First-principles data

Compound, Symmetry, System, Theory, Remark, Result, experimental value
rhombohedral CoPdGe4, "R-3m, No. 166", -3% (0001) biaxial strain, vdW-DF-cx, -, mean density of states in a window of roughly ±0.2 eV centred on EF 0.353 states/eV per atom, -
orthorhombic Mo4W3Al, "Pmmm, No. 47", with the lattice vectors of Ta4W3Al, r2SCAN+SOC, -, mean density of states in a window of roughly ±0.2 eV centred on EF 0.783 states/eV per atom, -
tetragonal LaFe2SiP, "I4mm, No. 107", -, HSE, -, mean density of states in a window of roughly ±0.2 eV centred on EF 0.383 states/eV per atom; Voigt–Reuss–Hill shear modulus 100.5 GPa; Young's modulus (Voigt–Reuss–Hill average) 239.2 GPa; elastic stiffness c11 326.8 GPa; elastic stiffness c12 69.43 GPa; elastic stiffness c13 77.08 GPa, -
tetragonal Hf2GaSb3, "P-4m2, No. 115", P = 3 GPa, vdW-DF3-opt1, -, mean density of states in a window of roughly ±0.2 eV centred on EF 0.363 states/eV per atom, -
orthorhombic CoAu2CuSn2, "Immm, No. 71", [100] axis strained uniaxially by -0.75%, HSE, not the ground state, mean density of states in a window of roughly ±0.2 eV centred on EF 0.307 states/eV per atom; spin polarisation in the vicinity of the Fermi level -15.17 %; highest spin moment of any atom 2.043 μ_B, -
cubic YScZn2, "Fm-3m, No. 225", -, vdW-DF3-opt2, -, mean density of states in a window of roughly ±0.2 eV centred on EF 1.081 states/eV per atom; average electron speed at the Fermi level 2.750 10⁵ m/s, -
tetragonal CaMgAl, "P4/nmm, No. 129", P = 2 GPa, HSE, doubtful, mean density of states in a window of roughly ±0.2 eV centred on EF 0.399 states/eV per atom, -
3R-tantalum(IV) sulfide, -, -, optB88-vdW, -, mean density of states in a window of roughly ±0.2 eV centred on EF 0.812 states/eV per atom; average electron speed at the Fermi level 2.484 10⁵ m/s, -
orthorhombic YNi4Ga, "Cmmm, No. 65", with the lattice vectors of YNi4Si, GGA-PBEsol, -, mean density of states in a window of roughly ±0.2 eV centred on EF 0.513 states/eV per atom, -
CaInAl, P-62m, -, GGA-PBEsol, doubtful, mean density of states in a window of roughly ±0.2 eV centred on EF 0.391 states/eV per atom, -
Ni2In-type Fe2Ge, -, -, MS1, -, mean density of states in a window of roughly ±0.2 eV centred on EF 0.739 states/eV per atom; spin polarisation in the vicinity of the Fermi level -47.27 %; highest spin moment of any atom 2.401 μ_B, -
tetragonal BaAu2Ga2, "I4/mmm, No. 139", -, WC, -, mean density of states in a window of roughly ±0.2 eV centred on EF 0.568 states/eV per atom, -
rhombohedral FeB2 (iron diboride), "R-3m, No. 166", -, HSE12s+SOC, -, mean density of states in a window of roughly ±0.2 eV centred on EF 0.361 states/eV per atom, -
orthorhombic CuAl5, "Pmmm, No. 47", -, mBEEF, -, mean density of states in a window of roughly ±0.2 eV centred on EF 0.325 states/eV per atom, -
tetragonal Sc2ZrPd3, "P4/mmm, No. 123", -, r2SCAN+SOC, -, mean density of states in a window of roughly ±0.2 eV centred on EF 0.839 states/eV per atom, -
orthorhombic HfIrCu, "Cmcm, No. 63", -2.25% (010) biaxial strain, rVV10, -, mean density of states in a window of roughly ±0.2 eV centred on EF 0.516 states/eV per atom, -
tetragonal CaMnRhP2, "I-4m2, No. 119", [100] axis strained uniaxially by +0.5%, r²SCAN, -, "mean density of states in a window of roughly ±0.2 eV centred on EF 0.369 states/eV per atom; E(ε) − E(0) 0.283 meV/atom; σ (uniaxial, tension positive) 1.195 GPa", -
orthorhombic HfNbPd4, "Pmmm, No. 47", with the lattice vectors of TaNbPd4, r²SCAN, -, mean density of states in a window of roughly ±0.2 eV centred on EF 0.593 states/eV per atom; intraband plasma frequency ωp (isotropic average) 5.294 eV; directionally averaged resistivity–mean free path product 9.745 10⁻¹⁶ Ω m², -
HfAu2, I4/mmm, -, r2SCAN+SOC, -, mean density of states in a window of roughly ±0.2 eV centred on EF 0.484 states/eV per atom, -
rhombohedral VRuCoSi3, "R3m, No. 160", -, r2SCAN+rVV10, -, mean density of states in a window of roughly ±0.2 eV centred on EF 0.596 states/eV per atom, -
monoclinic Au2HgSnS3Te, "Cm, No. 8", -, GGA-PBEsol, -, mean density of states in a window of roughly ±0.2 eV centred on EF 0.144 states/eV per atom, -
trigonal As5P3, "P3m1, No. 156", [11-20] axis strained uniaxially by +3%, r2SCAN+D3(BJ), -, "mean density of states in a window of roughly ±0.2 eV centred on EF 0.126 states/eV per atom; E(ε) − E(0) 7.461 meV/atom; σ (uniaxial, tension positive) 3.299 GPa", -
cubic Pd (palladium), "Fm-3m, No. 225", [110] axis strained uniaxially by +3.6%, rSCAN, -, "mean density of states in a window of roughly ±0.2 eV centred on EF 2.081 states/eV per atom; average electron speed at the Fermi level 3.019 10⁵ m/s; intraband plasma frequency ωp (isotropic average) 7.407 eV; directionally averaged resistivity–mean free path product 4.311 10⁻¹⁶ Ω m²; E(ε) − E(0) 5.232 meV/atom; σ (uniaxial, tension positive) 2.636 GPa", "unstrained Pd (Fm-3m): plasma energy = 6.5 eV (crystalline, Drude range up to 0.16 eV, damping 0.16 eV, optical)"
tetragonal MoCu6Zn, "P4/mmm, No. 123", -, LDA, -, mean density of states in a window of roughly ±0.2 eV centred on EF 0.729 states/eV per atom, -
orthorhombic ordered Hf0.5Ti0.5Ge2, "Amm2, No. 38", -1.2% (001) biaxial strain, HISS+SOC, -, mean density of states in a window of roughly ±0.2 eV centred on EF 0.209 states/eV per atom; E(ε) − E(0) 4.463 meV/atom; mean in-plane stress (negative in compression) -3.650 GPa, -
rhombohedral In2CoNiSb2, "R3m, No. 160", -1% (10-10) biaxial strain, HSE, -, mean density of states in a window of roughly ±0.2 eV centred on EF 0.221 states/eV per atom; E(ε) − E(0) 1.719 meV/atom; mean in-plane stress (negative in compression) -1.446 GPa, -
tetragonal Mo2NbIr, "P42/mmc, No. 131", -, MS-PBEl, -, mean density of states in a window of roughly ±0.2 eV centred on EF 1.186 states/eV per atom, -
cubic MnAl (manganese aluminum), "Pm-3m, No. 221", -, r2SCAN+SOC, -, mean density of states in a window of roughly ±0.2 eV centred on EF 0.523 states/eV per atom; highest spin moment of any atom 3.368 μ_B; largest single-atom μ_orb (magnitude) 0.011 μ_B, "MnAl (τ, P4/mmm): ordered moment = 1.94 μB (for Mn)"
FeV, Pm-3m, -3% biaxial strain in the (001) plane, HSE, doubtful, mean density of states in a window of roughly ±0.2 eV centred on EF 0.424 states/eV per atom; spin polarisation in the vicinity of the Fermi level 4.81 %; highest spin moment of any atom 2.923 μ_B, "unstrained FeV (CsCl type, ordered, Pm-3m): ordered moment = 1.14 μB (for Fe, approximate, derived from sublattice moments of 80% ordered sample)"
orthorhombic IrPt2Cu, "Pmmm, No. 47", -, LDA, -, mean density of states in a window of roughly ±0.2 eV centred on EF 1.085 states/eV per atom; average electron speed at the Fermi level 2.899 10⁵ m/s, -
tetragonal LaSc3N4, "P4/mmm, No. 123", with the lattice vectors of YSc3N4, r²SCAN, -, mean density of states in a window of roughly ±0.2 eV centred on EF 0.135 states/eV per atom, -
cubic Ti3PtN, "Pm-3m, No. 221", -, r2SCAN+SOC, -, mean density of states in a window of roughly ±0.2 eV centred on EF 0.600 states/eV per atom, -